Computed values

With r2SCAN+rVV10, we obtain for adsorbed F2 on amorphous HfO2 at an OH coverage of 6.7 groups per nm² (coverage 0.84 per nm², reacted: split into 2 × F (on Hf), 1 F-F bond opened) (remark: one small patch, and a learned potential made the glass) an adsorption energy contribution from nonlocal vdW correlation of -0.14 eV.